Computed values

- surface reaction C₂H₄_ads → CH₂CH_ads + H_ads on single-crystal Mo(110): harmonic transition-state theory on RPBE//rev-vdW-DF2 log10(k_1/s⁻¹), forward step, T = 200 °C 9.4, log10(k_1/s⁻¹), forward step, T = 300 °C 10.1, log10(k_1/s⁻¹), forward step, T = 400 °C 10.6, log₁₀(k_−1/s⁻¹), reverse step, per site with θ = 1 for each reacting adsorbate, T = 300 °C 5.3, reactive sticking coefficient at 300 °C (log10) 0.0
- the reaction Al(EtCp)Cl2* → Al(EtCp)Cl* + Cl* on Al/Ir-terminated IrAl(110): harmonic transition-state theory on optB88-vdW//rev-vdW-DF2 (remark: the same calculation in rev-vdW-DF2 missed its lab check on barriers) log10(k_1/s⁻¹), forward step, T = 200 °C 8.2, log10(k_1/s⁻¹), forward step, T = 300 °C 9.0, log10(k_1/s⁻¹), forward step, T = 400 °C 9.6, log₁₀(k_−1/s⁻¹), reverse step, per site with θ = 1 for each reacting adsorbate, T = 300 °C 9.0, reactive sticking coefficient at 300 °C (log10) 0.0
- Me-amd* + SiH* formation from SiHN(C(CH₃)(NCH₃))(CH₃)* on a (10-11)-oriented Ru surface, Me-amd: N,N'-dimethylacetamidinate: harmonic transition-state theory on r²SCAN+rVV10//rev-vdW-DF2 (remark: the same calculation in rev-vdW-DF2 missed its lab check on barriers) log10(k_1/s⁻¹), forward step, T = 200 °C 9.1, log10(k_1/s⁻¹), forward step, T = 300 °C 9.8, log10(k_1/s⁻¹), forward step, T = 400 °C 10.3, log₁₀(k_−1/s⁻¹), reverse step, per site with θ = 1 for each reacting adsorbate, T = 300 °C 3.9
- CNH₂* decomposition to CNH* + H* over Mo/N-terminated β-Mo₂N(001): harmonic transition-state theory on rev-vdW-DF2 (remark: this method missed its lab check on barriers) log10(k_1/s⁻¹), forward step, T = 200 °C 1.0, log10(k_1/s⁻¹), forward step, T = 300 °C 3.2, log10(k_1/s⁻¹), forward step, T = 400 °C 4.8
- Ir(C₂H₅)Cl₂* dissociation into IrCl₂* and C₂H₅* on Ir(111): harmonic transition-state theory on rev-vdW-DF2 (remark: this method missed its lab check on barriers; only an estimate, as no saddle converged) log10(k_1/s⁻¹), forward step, T = 200 °C 8.7, log10(k_1/s⁻¹), forward step, T = 300 °C 9.3, log10(k_1/s⁻¹), forward step, T = 400 °C 9.8
- the reaction WBr5* + BH2* → WBr4* + BH2Br* on W(110): harmonic transition-state theory on rev-vdW-DF2 (remark: this method missed its lab check on barriers; only an estimate, as no saddle converged) 200 °C forward rate constant per site at unit coverages, log10(k/s⁻¹) 11.3, 300 °C forward rate constant per site at unit coverages, log10(k/s⁻¹) 11.7, 400 °C forward rate constant per site at unit coverages, log10(k/s⁻¹) 12.0, log₁₀(k_−1/s⁻¹), reverse step, per site with θ = 1 for each reacting adsorbate, T = 300 °C 10.7
- the reaction Ta(CH3OH)(CH3O)N* → Ta(CH3O)N* + CH3OH* on N-terminated ε-TaN(10-11): harmonic transition-state theory on rev-vdW-DF2 (remark: this method missed its lab check on barriers; the barrier may be far too high, as the path may not begin at the reactant's lowest pose) log10(k_1/s⁻¹), forward step, T = 200 °C 7.3, log10(k_1/s⁻¹), forward step, T = 300 °C 8.6, log10(k_1/s⁻¹), forward step, T = 400 °C 9.5, log₁₀(k_−1/s⁻¹), reverse step, per site with θ = 1 for each reacting adsorbate, T = 300 °C 6.0
- reaction Ti(N(CH3)2)(Cp)* → Ti(Cp)* + N(CH3)2* on Si/Ti-terminated C54-TiSi2(131) (axes a < b < c): harmonic transition-state theory on RPBE//rev-vdW-DF2 log10(k_1/s⁻¹), forward step, T = 200 °C 1.0, log10(k_1/s⁻¹), forward step, T = 300 °C 3.2, log10(k_1/s⁻¹), forward step, T = 400 °C 4.8, log₁₀(k_−1/s⁻¹), reverse step, per site with θ = 1 for each reacting adsorbate, T = 300 °C 6.4
- reaction Co(iPr-amd)2* → Co(iPr-amd)* + iPr-amd* on Co(0001), iPr-amd: N,N'-diisopropylacetamidinate: harmonic transition-state theory on optB88-vdW//rev-vdW-DF2 (remark: the same calculation in rev-vdW-DF2 missed its lab check on barriers; DFT didn't follow the whole path) log10(k_1/s⁻¹), forward step, T = 200 °C 4.3, log10(k_1/s⁻¹), forward step, T = 300 °C 5.7, log10(k_1/s⁻¹), forward step, T = 400 °C 6.7, log₁₀(k_−1/s⁻¹), reverse step, per site with θ = 1 for each reacting adsorbate, T = 300 °C 1.8, reactive sticking coefficient at 300 °C (log10) 0.0
- adsorbed acetylacetonate decomposing to CH₃C(O)CHC(CH₂)O* + H* on an Co/Si-terminated CoSi(100) slab, acac: acetylacetonate: harmonic transition-state theory on optB88-vdW//rev-vdW-DF2 (remark: the same calculation in rev-vdW-DF2 missed its lab check on barriers) log10(k_1/s⁻¹), forward step, T = 200 °C 6.1, log10(k_1/s⁻¹), forward step, T = 300 °C 7.2, log10(k_1/s⁻¹), forward step, T = 400 °C 8.0, log₁₀(k_−1/s⁻¹), reverse step, per site with θ = 1 for each reacting adsorbate, T = 300 °C 7.6
- the reaction Al(CH3)I* → Al(CH3)* + I* on Al/Sc-terminated Al3Sc(111): harmonic transition-state theory on rev-vdW-DF2 (remark: this method missed its lab check on barriers) log10(k_1/s⁻¹), forward step, T = 200 °C 12.1, log10(k_1/s⁻¹), forward step, T = 300 °C 12.2, log10(k_1/s⁻¹), forward step, T = 400 °C 12.2, log₁₀(k_−1/s⁻¹), reverse step, per site with θ = 1 for each reacting adsorbate, T = 300 °C 10.7
- Al(CH₃CH(CH₂)CH₃)2 + Ti(CH₃)Cl₃ → Al(CH₃CH(CH₂)CH₃)2Cl + Ti(CH₃)Cl₂ (all species adsorbed, γ-TiAl(110), Al termination): harmonic transition-state theory on RPBE//rev-vdW-DF2 (remark: only an estimate, as no saddle converged) 200 °C forward rate constant per site at unit coverages, log10(k/s⁻¹) 7.1, 300 °C forward rate constant per site at unit coverages, log10(k/s⁻¹) 8.2, 400 °C forward rate constant per site at unit coverages, log10(k/s⁻¹) 8.9